Computed values

## magnesium fluoride (100) (P4₂/mnm) on top of hafnium silicate (110) (I4₁/amd), coincidence cell 2
r2SCAN+rVV10 with HSE06 band edges results
VBO (MgF₂ relative to HfSiO₄): -2.58 eV
CBO (MgF₂ relative to HfSiO₄): -0.243 eV

## P42/nmc ZrO2(001) on I-42m Zr3GeO8(001)
r2SCAN+rVV10 with HSE06 band edges results
VBO (ZrO₂ relative to Zr₃GeO₈): -0.0153 eV
CBO (ZrO₂ relative to Zr₃GeO₈): -0.0382 eV

## tin diselenide (0001) (P3̄m1) on top of barium iodide (001) (Pnma)
r2SCAN+rVV10 with HSE06 band edges results
VBO (SnSe₂ relative to BaI₂): -0.639 eV
CBO (SnSe₂ relative to BaI₂): -3.27 eV

## P41212 SiO2(100) on F-43m GaAs(110)
r2SCAN+rVV10 with HSE06 band edges results
VBO (SiO₂ relative to GaAs): -3.47 eV
CBO (SiO₂ relative to GaAs): 2.78 eV

## calcium fluoride (111) (Fm3̄m) on top of calcium tungstate (101) (I4₁/a), coincidence cell 2
r2SCAN+rVV10 with HSE06 band edges results
VBO (CaF₂ relative to CaWO₄): -2.22 eV
CBO (CaF₂ relative to CaWO₄): 1.69 eV

## cuprous oxide (110) (Pn3̄m) on top of Ba₂ZrO₄(001) (I4/mmm)
r2SCAN+rVV10 with HSE06 band edges results
VBO (Cu₂O relative to Ba₂ZrO₄): 1.67 eV
CBO (Cu₂O relative to Ba₂ZrO₄): -0.985 eV

## bismuth telluride (0001) (R3̄m) on top of zinc metagermanate (0001) (R3̄)
r2SCAN+rVV10 with HSE06 band edges results
VBO (Bi₂Te₃ relative to ZnGeO₃): 1.86 eV
CBO (Bi₂Te₃ relative to ZnGeO₃): -2.34 eV

## Pm-3m SrTiO3(100) on Fm-3m Ba2MgWO6(100)
r2SCAN+rVV10 with HSE06 band edges results
VBO (SrTiO₃ relative to Ba₂MgWO₆): 0.505 eV
CBO (SrTiO₃ relative to Ba₂MgWO₆): -0.449 eV

## calcium selenide (100) (Fm3̄m) on top of AlInP₂(100) (P4̄m2) [zincblende (110)]
r2SCAN+rVV10 with HSE06 band edges results
VBO (CaSe relative to AlInP₂): -0.215 eV
CBO (CaSe relative to AlInP₂): 0.445 eV

## Fm-3m RbF(100) on Pm-3m SrTiO3(100), fit 2
r2SCAN+rVV10 with HSE06 band edges results
VBO (RbF relative to SrTiO₃): -2.34 eV
CBO (RbF relative to SrTiO₃): 2.06 eV

## bismuth vanadate (010) (C2/c) on top of 4H silicon carbide (112̄0)
r2SCAN+rVV10 with HSE06 band edges results
VBO (BiVO₄ relative to SiC): -1.20 eV
CBO (BiVO₄ relative to SiC): -1.21 eV

## P42/mnm MgTa2O6(101) on P3221 SiO2(10-10)
r2SCAN+rVV10 with HSE06 band edges results
VBO (MgTa₂O₆ relative to SiO₂): 1.12 eV
CBO (MgTa₂O₆ relative to SiO₂): -2.30 eV

## Pm-3m ScF3(110) on F-43m AlP(110)
r2SCAN+rVV10 with HSE06 band edges results
VBO (ScF₃ relative to AlP): -5.27 eV
CBO (ScF₃ relative to AlP): 1.26 eV

## Bi₂MoO₆(120) (Pca2₁) on top of 4H silicon carbide (112̄0)
r2SCAN+rVV10 with HSE06 band edges results
VBO (Bi₂MoO₆ relative to SiC): -1.39 eV
CBO (Bi₂MoO₆ relative to SiC): -1.49 eV

## barium fluoride (111) (Fm3̄m) on top of molybdenum disulfide (0001) (P6₃/mmc)
r2SCAN+rVV10 with HSE06 band edges results
VBO (BaF₂ relative to MoS₂): -3.43 eV
CBO (BaF₂ relative to MoS₂): 3.96 eV

## lithium triborate (100) (Pna2₁) on top of lanthanum aluminate (110) (Pm3̄m)
r2SCAN+rVV10 with HSE06 band edges results
VBO (LiB₃O₅ relative to LaAlO₃): -1.28 eV
CBO (LiB₃O₅ relative to LaAlO₃): 2.27 eV